{"compound": "Y4S4TeSe", "space_group": "C2/m, no. 12", "method": "LDA", "remark": "doubtful: it includes the strain energy of another functional's geometry", "ΔEf [eV per atom]": -2.0}
{"compound": "ordered LaP0.75Sb0.25", "space_group": "Cmmm, no. 65", "method": "r2SCAN", "remark": "without LO-TO splitting", "maximum zone-center phonon frequency (no LO-TO splitting) [cm⁻¹]": 255}
{"compound": "CuAg3Br4", "space_group": "P-43m, no. 215", "method": "PET-OMat-S (machine-learned potential)", "B0 [GPa]": 32}
{"compound": "B4 zinc(II) oxide", "system": "under biaxial strain of -0.8% in the (10-10) plane", "method": "DD-r2SCANH", "theoretical E_gap [eV]": 2.8, "experiment": "unstrained ZnO (P63mc): band gap 3.2 eV (300 K)"}